crystal & theory & net magnetization [μ_B/atom] \\
\hline
rock-salt CrN & r2SCAN+rVV10 & 0.00 \\